Computed values

- hexagonal Sn(0001) (space group No. 194), slab thickness 22.6 Å, H-passivated: r²SCAN ionization energy 4.53 eV
- trigonal ScAgP$_2$S$_6$ (space group No. 163), sheet, layer number N = 1: HSE ionization energy 6.82 eV
- monoclinic Ga$_2$S$_3$(010), 6.4 Å thin film: DFT-LDA ionization energy 6.05 eV
- W$_{12}$PS$_{11}$Se$_{12}$, sheet: GGA-PBE (remark: doubtful) ionization energy 5.03 eV
- CsLuS2 (space group R-3m), (11-20) surface, 7.9 Å film: r²SCAN ionization energy 4.41 eV
- trigonal HfSSe (space group No. 156), sheet, 4L: DFT-LDA (remark: doubtful) ionization energy 5.87 eV
- cubic CaHF(110) (space group No. 216), 5.7 Å thin film: GGA-PBE ionization energy 4.62 eV
- GeSb$_2$Se$_4$, sheet: rev-vdW-DF2 (remark: doubtful) ionization energy 5.01 eV
- Li4OI2, sheet: GGA-PBEsol ionization energy 6.01 eV
- Ga2TeS, sheet: GGA-PBEsol ionization energy 5.63 eV
- t-ZrO$_2$(100), 10.9 Å thin film: r2SCAN+rVV10 (remark: doubtful: the cells may differ in a second way, such as a distortion that only some of them made, so their differences needn't come from the stated change) ionization energy 6.25 eV
- wurtzite BeO(11$\bar{2}$0), 5.4 Å thin film: GGA-PBEsol ionization energy 7.36 eV
- rhombohedral PbSnSSe(11$\bar{2}$0) (space group No. 160), 6.3 Å thin film: GGA-PBEsol ionization energy 4.28 eV
- ilmenite-type LiNbO$_3$(10$\bar{1}$1), 13.0 Å thin film: GGA-PBE ionization energy 7.40 eV
- Mo$_3$S$_4$Se$_2$, tellurium at the sulfur position (TeS) (site 4 of 4) in a sheet, 1/12 substitution: GGA-PBE (remark: doubtful) ionization energy 5.65 eV
- monoclinic ordered Ge$_{0.5}$Si$_{0.5}$O$_2$(010) (space group No. 14), 4.4 Å thin film: HSE06@PBE ionization energy 10.02 eV